Simulation summary

Calculations on monoclinic HfMn$_{3}$Fe$_{3}$SiGe$_{5}$ (P2) (biaxially strained by +1.6% in the (100) plane, cell otherwise fixed) with GGA-PBEsol yield a magnetic moment per atom of 0.77 μB/atom. With GGA-PBE, we obtain for WGe2SiO8 (Immm) (+2.4% biaxial strain in the (001) plane, other dimensions held) an average nearest-neighbor distance ⟨d$_{NN}$⟩ of 1.899 Å, a shortest O–neighbor distance in the first coordination shell of 1.844 Å and a longest O bond length in the first coordination shell of 2.043 Å.